Simulation summary

| compound | theory | remark | log10 of the forward rate constant in s⁻¹ at 200 °C | log10 of the forward rate constant in s⁻¹ at 300 °C | log10 of the forward rate constant in s⁻¹ at 400 °C | log10(k_rev/s⁻¹) at 300 °C, per site at unit coverages |
|---|---|---|---|---|---|---|
| loss of one H atom from adsorbed CH2CHCH2 to the Ru(0001) surface, leaving CH2CHCH* and H* | harmonic transition-state theory on rev-vdW-DF2 | this method missed its lab check on barriers | 10.7 | 11.1 | 11.4 | 7.6 |
| transfer of CO from adsorbed Mo(CO) to the Mo(111) surface, leaving a Mo adatom | harmonic transition-state theory on r2SCAN+rVV10//rev-vdW-DF2 | the same calculation in rev-vdW-DF2 missed its lab check on barriers | 10.3 | 10.7 | 11.0 | 9.4 |